Calculated properties

HSE06 predicts that Ba2NpO2(PO4)2 (C2/m) has a magnitude of the largest Np magnetic moment within atomic spheres of 0.80 μ_B.